Calculated properties

| crystal | symmetry | method | remark | magnetization M [μB/atom] |
|---|---|---|---|---|
| Br6CsSb | R-3 | r²SCAN | - | 0.0 |
| C3Ge4Mn6Th4 | Pmmm | r²SCAN | the magnetic order is undecided | 0.0 |
| Fe6Rh9Sn5 | I-4 | PBE | - | 1.0 |
| CoCu3In2 | P63/mmc | r²SCAN | - | 0.0 |
| Mg4Ni3O8 | I4/mmm | r²SCAN+U | - | 0.0 |
| LiMgIrO4 | Imma | r²SCAN | - | 0.0 |
| LaIr2SnSi | P4/nmm | PBE | - | 0.0 |
| B2BaO6Zr | P6_3/m | r²SCAN+rVV10 | - | 0.0 |
| Cl12Cs4Ni3Pd | Im-3m | r²SCAN+U+rVV10 | - | 0.0 |
| F4FeFr | Pmma | r²SCAN+U | - | 0.0 |
| Hf2O9P2 | C2/m | r²SCAN | - | 0.0 |
| BNaS6Sn2 | I-42d | r²SCAN | - | 0.0 |